Crystal, Symmetry, Case, Method, Remark, Result
H interstitial in amorphous In-Ge-O (In:Ge = 5:1), -, "charge state -1, H forms a hydroxyl on an O with two In neighbours (2.17, 2.26 Å), nearest other O 2.47 Å from H", r2SCAN, a learned potential made the glass; this method's wavenumbers just missed their lab check, harmonic wavenumber of the O–H stretching mode 3734 cm-1; d(O–H) 0.967 Å; Q_B(H) 0.56 e
glassy GeS₂, -, "reaction Ge-S + HCl → Ge-Cl + H-S of one molecule with one Ge-S bond, attack at the Ge of one GeS4 unit, 2.22 Å bond taken as typical, leaving S shared by 2 Ge with a bridging angle of 106°", rev-vdW-DF2 on r2SCAN+rVV10 geometries, the same calculation in r2SCAN+rVV10 missed its lab check on reaction energies; a learned potential made the glass, "energy of reaction from the separated gas molecule and glass, negative when energetically favored 0.15 eV"
reaction Ti(N(CH3)2)3(Cp)* → Ti(cyclo[CCHCHCHCH])(N(CH3)2)3* + H* on Si-terminated C54-TiSi2(111) precovered with 17.6 Ti per nm², -, in-plane cell area 1.82 nm², harmonic transition-state theory on rev-vdW-DF2, "this method missed its lab check on clean surfaces' barriers; the program warned about an electronic state; may be too fast, as any rise to the separated fragments isn't counted", "log10 γ at 300 °C, γ = reaction probability per gas-surface collision 0.0"
N₂H₄ adsorbed on the Rh(111) surface with 1.9 preadsorbed Cp ligands per nm², -, in-plane cell area 1.57 nm², rev-vdW-DF2, this method missed its lab check on clean surfaces; the clean surface's cell may differ in width, weakening of adsorption relative to the clean surface (positive if weaker) 0.35 eV
Al4Sb3As, P-43m, "vanadium (V, which isn't a vacancy) on Al's site, an ordered alloy", HSE06, -, "shortest V–As bond length, q = -1 2.54 Å; V off-site displacement, q = -1 0.27 Å"
orthorhombic Hf0.5Zr0.5O2 between W(001) electrodes, -, Hf atom (bonded to 5 O at 2.05 to 2.27 Å and 1 H at 2.22 Å; bonded to the added H; 2.0 Å into the orthorhombic Hf0.5Zr0.5O2 from the electrode's outer plane that the polarization points towards) at interstitial H (1.4 Å outside the electrode's outer plane that the polarization points towards) in a stack, r2SCAN ΔSCF, "atoms' shifts narrowly missed their lab check; one small model of the interface; without the defect, a final state screened by an electron from the metal, up to 1 eV under the poorly screened one; a final state screened by an electron from the metal, up to 1 eV under the poorly screened one; the frozen core made Hf's shifts 21% too large in test molecules", change in the same atom's Hf 4f binding energy on introducing the defect 0.16 eV
"aqueous oxidation of the Si(OH)-Si back bond at a corner site of an H-capped Si10 cluster modelling silicon (111), by H₂O₂ with NH₃", -, "nonconcerted oxidation, 3 additional explicit H₂O, 1 M preformed etchant complex", ωB97M-V/C-PCM//B3LYP-D4, "this method missed its lab check; rough, as its top isn't a saddle", Gibbs free energy barrier at 25 °C (largest rise from the reactants or any preceding minimum) 62.9 kJ mol⁻¹; log10(k_Eyring/s⁻¹) per bond at 25 °C with 1 mol/L pre-associated etchant 1.8
amorphous indium gallium zinc oxide with an atomic ratio of In:Ga:Zn = 2:1:1, -, "O atom (bonded to 2 In and 1 Zn; 3.94 Å from the defect) at an O vacancy (charge +2; the missing O was bonded to 2 In and 1 Ga; nearest metals In at 2.0 Å, In at 2.3 Å, Ga at 2.5 Å, In at 3.1 Å and In at 3.4 Å)", r2SCAN, "not checked against measurements; a learned potential made the glass; includes a lasting rearrangement of the glass; without the cell's charged background, about 0.2 eV higher per unit of positive charge; with the core hole its sign may differ", "O 1s BE shift (initial state only) vs. mean O BE of the defect-free film -0.22 eV; initial-state contribution to the O 1s binding energy shift, referenced to the same atom with no defect present -0.03 eV"
"Ge(100)-(2×1) with coadsorbed OH and H (one pair per dimer, all OH along one edge of the dimer row)", -, "band of the bend of OH bonded to Ge (2 modes per cell) at the reacting site after the step O-H* + MoO2Cl2 → O-MoO2Cl* + HCl, in-plane cell area of 1.3 nm²", PBEsol, not checked against measurements; the product may have lower forms, "integrated IR absorption intensity per cell, polarised along the surface normal 24 km/mol"
gaseous SeF, -, name: selenium monofluoride, binary-encounter-Bethe (BEB) theory on G0W0 levels//ωB97X-D3(BJ), not checked against measurements, E(σ_max) for electron-impact ionization 76 eV
Ti, P63/mmc, "(1 1 -2 11) surface, unreconstructed, vicinal to (0001)", RPBE on rescaled PBEsol geometries, not checked against measurements, γ_surf 1.93 J m⁻²
monoclinic ZrO2, P21/c, "Ag on Zr's site, net spin 0 μB at charge -1 and 1 μB at charge -2", r2SCAN + one-dimensional multiphonon theory with HSE06 coupling, "such values missed their lab check badly, and real capture can be far faster", electron capture cross section by direct multiphonon emission at 300 K for the defect in charge state -1 1.5e-23 cm²
"Tl-substituted In₂O₃ (Ia-3, 1.56% of In atoms replaced, dopant density 4.8×10²⁰ cm⁻³)", -, "ordered array of neutral impurities, 6 nearest-neighbor O, pure host's r2SCAN lattice, local symmetry 2, spin-orbit coupling neglected", TASK on r2SCAN geometries, "not checked against measurements; another form is close in energy, and other methods may prefer it", electron–dopant scattering potential (rms matrix element × cell volume) for states 0.54 Å⁻¹ apart and 0.99 eV from the band edge 190 eV Å³
the reactant complex of the gas-phase protolysis Nb(N(CH3)2)5 + N2H4 → Nb(N(CH3)2)4(NH2NH) + HN(CH3)2, -, singlet, ωB97X-D3(BJ), -, d(Nb–N) for the bond broken by the reaction 2.07 Å; Mayer bond order of the reaction's scissile Nb–N bond 0.81; d(H–N) for the bond broken by the reaction 1.01 Å; Mayer bond order of the reaction's scissile H–N bond 0.97; Nb-N internuclear distance for the bond formed in going from reactants to products 2.48 Å; niobium-nitrogen bond order from Mayer analysis for the bond that the reaction forms 0.42
"hydroxylated monoclinic HfO2(-111), with 2.3 terminal OH and 2.3 bridging OH per nm²", -, "band of the bend of OH bonded to two Hf (the lower in wavenumber of 2 such; one mode per cell) at the reacting site before the step O-H* + AlEt3 → O-AlEt2* + C2H6, 1.3 nm² cell", r2SCAN+rVV10, such values missed their lab check in r2SCAN+rVV10, harmonic vibrational frequency 945 cm-1; harmonic wavenumber after deuteration (H → D) 687 cm-1
amorphous gallium-zinc oxide (2:1 Ga:Zn), -, "Ga atom (bonded to 4 O; 2.50 Å from the defect) at interstitial H (charge -1; as H on metal; nearest metals Zn at 1.7 Å, Zn at 1.7 Å, Ga at 2.5 Å, Ga at 3.1 Å and Ga at 3.3 Å)", HSE06 on r2SCAN geometries, such values missed their lab check; a learned potential made the glass; usually not the lowest form at this charge; includes a lasting rearrangement of the glass, ⁷¹Ga quadrupole coupling constant (C_Q) -12.9 MHz
reaction of InF₃ with CH₃SH to form In(CH₃S)F₂ and HF in the gas phase, -, -, ωB97X-D3(BJ), -, "In-S distance (new bond, first product) 2.32 Å; Mayer bond order of the first product's new indium–sulfur bond 1.18; q_Hirshfeld(In) in product 1 0.77 e; length of the newly formed H–F bond in the second product 0.93 Å; Mayer bond order (MBO) of the newly formed H–F bond in the second product 0.97"
amorphous indium gallium zinc oxide with an atomic ratio of In:Ga:Zn = 3:1:2, -, "Zn atom (bonded to 6 O; 3.48 Å from the defect) at an O vacancy holding one H (charge -1; as H on metal; the missing O was bonded to 1 In and 2 Zn; nearest metals Zn at 1.8 Å, In at 1.9 Å, Zn at 1.9 Å, In at 3.1 Å and Ga at 3.5 Å)", HSE06 on r2SCAN geometries, "such values missed their lab check; a learned potential made the glass; it may ionize in a larger cell; metals trap two of the electrons, and in HSE06 such forms are almost never as stable as charge +1; the sign means little, as η is near 1", ⁶⁷Zn NQCC (C_Q) -9.3 MHz
Cu(100) (clean surface), -, "surface Cu atom (bonded to 8 Cu, and to Si of the adsorbate; level with the adsorbate-free surface's top heavy atom) beside reacted SiH2I2 (split into SiH2 (on Cu) and 2 × I (on Cu)), surface coverage 0.99 nm⁻²", RPBE ΔSCF on r2SCAN+rVV10 geometries, "its lab check passed, but had no case like this; other products may be lower", "Cu 2p3/2 BE (vs. E_F, one-point calibration to experiment) 932.85 eV; ΔBE(Cu 2p3/2) vs. the substrate peak 0.04 eV"
WSe2, -, "recoiling Se atom, 2H polytype, bonded to 3 W, 150-atom cell at 0 K, at r2SCAN+rVV10's lattice, kicked along [-0.18 -0.82 1 0.12], 50° from pointing at a bonded neighbour, on a line that passes 0.8 Å from the W atom 4.1 Å ahead", r2SCAN molecular dynamics, -, peak displacement of the struck atom (6.91 eV recoil) 1.20 Å; peak displacement of the struck atom (9.95 eV recoil) 1.52 Å; peak displacement of the struck atom (14.3 eV recoil) 2.02 Å; peak displacement of the struck atom (17.2 eV recoil) 2.34 Å; peak displacement of the struck atom (20.6 eV recoil) 2.61 Å; peak displacement of the struck atom (24.8 eV recoil) 2.81 Å
bare La₂O₃(0001) in its hexagonal polymorph, -, "ordered monolayer of the sulfonic acid C18H38O3S (R-SO3H → RSO3* + H*, R = octadecyl, H* on a surface anion), 2.99 molecules/nm², 2 per cell", rev-vdW-DF2, not checked against measurements; includes a rearrangement of the surface, "energy change per molecule on reaction of the gas with the uncoated surface (negative if energy is released) -4.00 eV; ΔE_rxn per unit area (vs uncoated surface + gas, negative if exothermic) -12.0 eV/nm²"
reaction AlH(CH3)2* → Al(CH3)2* + H* on Al/Sc-terminated Al3Sc(111) precovered with 2.5 (MeCp) per nm², -, in-plane cell area 2.03 nm², r2SCAN+rVV10//rev-vdW-DF2, "the same calculation in rev-vdW-DF2 missed its lab check on clean surfaces' barriers; the surface itself rearranges; the layer rearranges into a higher form than its reference, and a lower one may exist; may include a further rebuilding of the surface; the clean surface was searched harder than the layer; the clean surface's cell may differ in width", "TS energy shift, covered minus clean surface, gas-referenced 0.68 eV"
amorphous indium gallium zinc oxide with an atomic ratio of In:Ga:Zn = 2:1:2, -, "O atom (bonded to 1 In and 3 Zn; 3.85 Å from the defect) at two interstitial H from a split H2 (charge 0; as one H on metal and a hydroxyl; the metals nearest to either H are In at 1.9 Å, Zn at 2.4 Å, Zn at 2.4 Å, Zn at 2.5 Å and Zn at 2.5 Å)", HSE06 on r2SCAN geometries, such values missed their lab check; a learned potential made the glass, ¹⁷O quadrupolar coupling constant C_Q -3.79 MHz
NH₃ adsorbed on the Ir(100) surface, -, -, detailed balance with unit sticking on RPBE//rev-vdW-DF2, the same calculation in rev-vdW-DF2 missed its lab check on binding energies, log₁₀ of the desorption rate coefficient in s⁻¹ at 200 °C 7.3; log₁₀ of the desorption rate coefficient in s⁻¹ at 300 °C 8.6; log₁₀ of the desorption rate coefficient in s⁻¹ at 400 °C 9.6
reaction of Ti(OH)₃-NH₂ (a model cluster for the oxidized titanium nitride surface) with H₂O₂ in water that breaks the Ti–N bond without O–O cleavage, -, "explicit solvation by 3 further H2O, 1 mol dm⁻³ etchant, mechanism in which the metal first coordinates the new ligand", ωB97M-V/C-PCM//B3LYP-D4, "this method missed its lab check; in ωB97M-V/SMD it lies below a neighboring minimum, so is no barrier from that side; includes the metal's uptake of water; the metal may hold too few waters", free energy of the H-transfer transition state TS3 relative to the isolated reactants at 25 °C -23.5 kJ mol⁻¹
bare bixbyite In2O3(111), -, "Cl atom (in Cl3Ti; bonded to Ti, and to In of the surface) of reacted TiCl4 (split into Cl3Ti (on In and O) and Cl (on In)), coverage 0.56 per nm²", HSE06 ΔSCF on r2SCAN+rVV10 geometries, "its lab check passed, but had no case like this; other products may be lower", "Cl 2p3/2 BE (vs. E_vac of the adsorbate-free surface, one-point calibration to experiment) 203.86 eV"
gaseous phenol, -, "C atom (bonded to H and 2 C; the 2nd highest in binding energy of 3 such; one of 2 alike), isolated molecule", all-electron r2SCAN ΔSCF on r2SCAN+rVV10 geometries, -, shift in C 1s core ionisation energy relative to carbon attached to 4 H in CH₄ gas -0.74 eV
amorphous Ga-Zn oxide (Ga:Zn = 1:5), -, hydroxyl's O at interstitial H (charge -1; with two electrons trapped on metals), HSE06 on r2SCAN geometries, such values missed their lab check; a learned potential made the glass; some sites may ionize in a larger cell; most sites include a lasting rearrangement of the glass; most sites are probably less stable than at charge +1, ⟨abs(C_Q)⟩ of ¹⁷O over 20 sites bonded to 3 Zn 5.15 MHz
Mn solute at a symmetric Σ11 (332)/[11̄0] tilt boundary in BCC Mo, -, "on Mo sites, solute coverage 4.3 atoms/nm²", PBEsol + Landauer transport, the same calculation in r2SCAN missed its lab check on pure metals' clean boundaries; what a magnetic solute adds depends strongly on the functional; the functionals differ on the solute's moment; may not be converged; its magnetic state is unsure, spin-up specific resistance 1.61 fΩ m²; specific resistance for spin-down electrons 1.61 fΩ m²
NbAl3, I4/mmm, "P trapped at a vacancy of Nb, P next to 8 Al, including the vacancy's formation, P taken from P2 gas, removed Nb referred to the pure element", r2SCAN, not checked against measurements, energy of solution ΔE_sol (ZPE not included) 2.27 eV; E_sol (with ZPE) 2.29 eV
"clean, distorted cubic TaN(100) surface", -, "C atom (bonded to 3 H and C) of intact adsorbed Pt(MeCp)Me3, surface coverage 0.65 nm⁻²", PBEsol ΔSCF on r2SCAN+rVV10 geometries, "its lab check passed, but had no case like this; the thin slab distorts; the surface is metastable, as it has a lower form; partly dissociated, with a bond stretched by over 18%; the slab is probably too thin, so it may be 0.4 eV off; the hole is probably overscreened in this small cell", "C 1s BE (vs. E_F, one-point calibration to experiment) 285.67 eV"
Pt(111) (clean surface), -, "Si atom (in SiH; bonded to H, and to 3 Pt of the surface; one of 2 alike) of reacted Si2H6 (split into 2 × SiH (on Pt) and 4 × H (on Pt)), surface coverage 0.94 nm⁻²", r2SCAN on r2SCAN+rVV10 geometries, other products may be lower, "ground-state QTAIM charge of Si 2.11 e; final-state partial charge on Si from Bader analysis, including the charge of the core hole 0.74 e; adsorbate Bader electron gain in the core-hole state (overstates charge transfer) 2.03; spread of initial-state Si 2p3/2 binding-energy shifts over like sites (maximum minus minimum) 0.11 eV"